Simulation summary

* Nb3Co5B2 (space group P4/mbm): r2SCAN DOS at the Fermi level 0.57 per eV per atom
* Sr2Pd3GaAl4 (space group P-4m2): r2SCAN Sr 4d PDOS at EF (states/eV/Sr atom) 0.66, Pd 4d PDOS at EF (states/eV/Pd atom) 0.24, Ga 4s PDOS at EF (states/eV/Ga atom) 0.037, Ga 4p PDOS at EF (states/eV/Ga atom) 0.37, Al 3p PDOS at EF (states/eV/Al atom) 0.66
* Bi2MgMnO6 (space group P2_1/c): r2SCAN+U antiferromagnetic-to-paramagnetic transition temperature 13 K, T_ord (mean field) 19 K, TCW -12 K, bandwidth of spin-wave excitations 4.9 meV, maximum spin wave speed c_max 2.0 km s⁻¹, minimum spin-wave velocity 0.44 km s⁻¹
* CaLa7 (space group Fm-3m): r2SCAN DOS at the Fermi level 1.03 per eV per atom
* Ca3Rh2P2 (space group Pbcm): r2SCAN Rh 4d PDOS per atom integrated over occupied states 8.7, occupied Rh 4d band center relative to the Fermi level -2.79 eV, P 3p PDOS per atom integrated over occupied states 4.3, occupied P 3p band center relative to the Fermi level -3.77 eV
* Ag3NiCl6 (space group R-3): r2SCAN+U average Bader charge of Ag 0.73 e, average Bader charge of Ni 1.18 e, average Bader charge of Cl -0.56 e
* Sr2CuZn3Sn4 (space group P-4m2): r2SCAN Cu 3d PDOS per atom integrated over occupied states 9.8, occupied Cu 3d band center relative to the Fermi level -2.85 eV, Zn 3d PDOS per atom integrated over occupied states 10, occupied Zn 3d band center relative to the Fermi level -7.70 eV, Sn 5s PDOS per atom integrated over occupied states 1.7, occupied Sn 5s band center relative to the Fermi level -7.41 eV
* InSn3Bi (space group Pnma): r2SCAN+rVV10 indium electric field gradient (Vzz) 6.47 ×10²¹ V/m², electric field gradient asymmetry η at the indium nucleus 0.58, In NQCC (absolute value) 121 MHz, In NQR frequency ν_NQR (highest line) 19.6 MHz, bismuth electric field gradient (Vzz) -26.8 ×10²¹ V/m², electric field gradient asymmetry η at the bismuth nucleus 0.43
* C13H15NO6 (space group P21): r2SCAN+rVV10 nitrogen electric field gradient (Vzz) -3.09 ×10²¹ V/m², electric field gradient asymmetry η at the nitrogen nucleus 0.00, N NQCC (absolute value) 1.53 MHz, N NQR frequency ν_NQR (highest line) 1.15 MHz
* C7H5NO5 (space group P-1): r2SCAN+rVV10 dE_g/dP -130 meV/GPa, calculated volumetric deformation potential of the energy gap 2.06 eV, calculated direct band gap deformation potential ∂Eg,dir/∂ln V 2.12 eV, bulk modulus (K) 15.8 GPa
* NaCaScCl6 (space group P-31c): r2SCAN+rVV10 shifted to the HSE06 gap absorption threshold for vertical transitions at α = 1 μm⁻¹ 5.59 eV, calculated onset energy in excess of the band gap Eg 0.11 eV, absorption threshold for vertical transitions at α = 10 μm⁻¹ 5.63 eV, direct optical absorption coefficient α at λ = 589 nm 0.00 per μm, maximum theoretical PV efficiency for a 0.5-micrometer-thick absorber (direct absorption only) 0.0 %
* Ba6HgTe3I2 (space group C2/m): r2SCAN+rVV10 average Bader charge of Ba 1.32 e, average Bader charge of Hg -1.65 e, average Bader charge of Te -1.48 e, average Bader charge of I -0.90 e